Calculated properties

Calculations on Cu3Au-type Ni3Sn (temperature: 300) with Boltzmann equation in r2SCAN yield a mean width of the phonons, as a share of their frequency, at 300 K by the Boltzmann equation in r2SCAN of 1.10 % and a share of the lattice thermal conductivity that is tunnelling between modes at 300 K by the Boltzmann equation in r2SCAN of 2.00 %.